DFT results

Crystal; Space group; Case; Method; Remark; Result; lab value
Ga3Al2AsSb4 (100); Imm2; 6.4 Å film; HSE06 hybrid DFT; -; electron affinity (EA) 4.56 eV; -
VCrP2Se8; C2; sheet, 1 layer; DFT-LDA; -; "electronic DOS in a window of about ±0.2 eV centered on the Fermi energy 0.519 states/eV per atom; spin polarization ratio near the Fermi energy 74.65 %; largest single-site spin moment (m_max) 3.035 μB"; -
4H-silver (0001); -; 7.2 Å film; RPBE; -; workfunction 4.26 eV; Ag (phase not stated): work function 4.26 eV (relatively uncertain, photoemission)
Ge2SiC (11-20); R3m; 8.8 Å film; GGA-PBEsol; -; electronic DOS in a window of about ±0.2 eV centered on the Fermi energy 0.301 states/eV per atom; -
GaAl5Sb6; Pm; neutral Ga-on-Al antisite (site 3 of 5), 24-atom cell; HSE06@PBE; -; "computed largest Eg near the Fermi energy 1.255 eV; computed E_gap (HOMO-LUMO) 1.255 eV"; -
ordered Ge0.7Si0.3; Cm; As-for-Si substitution (AsSi) (site 1 of 3), 1 in 9; GGA-PBEsol; -; "unit cell dimension a 6.907 Å; unit-cell edge length b 3.988 Å; length of lattice vector c 16.34 Å; average nearest-neighbor distance at the 4-coordinate dopant site 2.514 Å; per-atom volume change ΔV/V0 1.185 %"; -
MoVS4; P-6m2; Nb substituting for V, 1 in 4; PBE+D3(BJ); -; "electronic DOS in a window of about ±0.4 eV centered on the Fermi energy 0.296 states/eV per atom; spin polarization ratio near the Fermi energy -16.42 %; total spin moment per cell 2.895 μB; largest single-site spin moment (m_max) 0.745 μB"; -
W3MoS5Se3; P3m1; As-for-Se substitution (AsSe) (site 1 of 3), 1 in 9; SevenNet-0+D3(BJ) (machine-learned potential); -; energy of substitution 0.91 eV; -
Li4AgCuBi2; R3m; -; PET-OMat-S (machine-learned potential); -; c44 13.29 GPa; -
PtNiSi2; Pmn21; (100) surface, 3.5 Å film; PET-OMat-S (machine-learned potential); -; surface formation energy 1.27 J/m^2; -
ordered GeTe0.75Se0.25; R3m; -; optB88-vdW; -; "c44 27.69 GPa; highest phonon frequency at q = 0 for the cell used in the calculation 158.2 1/cm; mixing energy relative to GeTe and GeSe in the R3m structure 12.22 meV per atom; Poisson's ratio (Voigt–Reuss–Hill average) 0.240; polycrystalline longitudinal sound velocity 3.415 km s⁻¹; polycrystalline transverse sound velocity 1.996 km s⁻¹"; -
ordered HfS0.75Te1.25; -; 2D sheet; HSE06 hybrid DFT; doubtful: the step to a band edge, which was taken from another method's bands, may not hold here; workfunction 4.79 eV; -